Calculated properties

crystal; space group; system; measured; method; remark; theoretical max. energy gap near EF [eV]; theoretical ε(lowest unoccupied) − ε(highest occupied) [eV]
BaZrWN4; P2_1/m; neutral N vacancy (site 2 of 3), 28-atom cell; -; PBEsol; doubtful: the moment doesn't fit the electron count, so bands are partly filled on this k-mesh; 0.968; 0.000
La3NbO7; Cmcm; -; La3NbO7 (phase not stated): band gap = 3.9 eV (powder); PBE0; -; 5.226; 5.226